Simulation summary

r2SCAN run on tetragonal AuNi2S4V in P-42m finished: formation energy = -0.60 eV per atom
PBEsol run on V7Sn in I4/mmm finished: formation energy = -0.04 eV per atom